First-principles data

Crystal & Space group & Case & expt. & Theory & Result \\
\hline
HfN$_7$Ti$_2$Zr$_4$ & R3m, rhombohedral & - & - & r2SCAN+SOC & electronic density of states near the Fermi level (within about 0.4 eV) 0.349 states/eV per atom \\
Al$_5$Ni$_2$TaTi$_2$ & P4/mbm, tetragonal & neutral vacancy on the Al sublattice (next to 4 Al, 4 Ni and 4 Ti), supercell size: 40 atoms, reference: pure elements & - & MACE-MPA-0 (machine-learned potential) & E$_{form}$ 1.24 eV \\
LiMnO$_4$ & Cmcm, orthorhombic & Mg atom occupying a Li lattice site, 1 in every 8 substituted & - & r²SCAN & ΔE$_{sub}$ -2.23 eV \\
Ag4Au5Cu & P2/m & - & - & PET-OMat-S (machine-learned potential) & ΔH$_f$ -0.06 eV per atom \\
S$_7$TeVW$_3$ & P3m1, trigonal & neutral vacancy on the W sublattice (site 3 of 3), supercell size: 36 atoms, reference: pure elements & - & r2SCAN+D3(BJ)-ATM & E$_{form}$ 5.92 eV \\
(111)-oriented Co surface & Fm$\bar{3}$m, cubic & film thickness 8.0 Å & Co (Fm-3m): mean surface energy 1.95 J/m² (solid at melting point) & MEAM (force field) & specific surface energy 1.92 J/m2 \\
MoS$_3$TeW & R3m, rhombohedral & neutral interstitial Mo, 24 atoms/cell & - & r2SCAN+rVV10 & maximum displacement of a host atom from its unrelaxed position 0.086 angstrom \\
Hf5ZrCoIn2 & Amm2 & - & - & PET-OMat-S (machine-learned potential) & volume 21.0 Å³ per atom \\
LiIrBi2O6 & R3 & - & - & r2SCAN+SOC & electronic density of states near the Fermi level (within about 0.4 eV) 0.371 states/eV per atom \\
Cu$_6$Pd & R$\bar{3}$m, rhombohedral & Ag atom occupying a Cu lattice site (site 3 of 3), 1 in every 24 substituted & - & r²SCAN & ΔE$_{sub}$ 0.28 eV \\
Co$_2$HfSi$_2$ & I4/mmm, tetragonal & Ir atom occupying a Co lattice site, 1 in every 10 substituted & - & HSE06 & ΔE$_{sub}$ -0.96 eV \\
Pt3In2Sb & Cmcm & (010) surface, 3.5 Å film & - & PBEsol & WF 4.29 eV \\